Calculated properties

| formula | system | method | remark | Zr 3d5/2 binding energy (referenced to the vacuum level of the adsorbate-free surface, calibrated to one measured line) [eV] |
|---|---|---|---|---|
| ZrO2(-111) (monoclinic, hydroxylated, bridging OH at 4.5 nm⁻²) | surface Zr atom (bonded to 6 O, and to F of the adsorbate; 1.2 Å below the adsorbate-free surface's top heavy atom) beside reacted CF2 (split into CHFO (with OH from the slab, on Zr) and F (on Zr)), at a coverage of 0.75/nm² | r2SCAN ΔSCF on r2SCAN+rVV10 geometries | its lab check passed, but had no case like this; its calibration, in a metal, may not carry over; other products may be lower; less sure for a transition metal in a compound | 186.38 |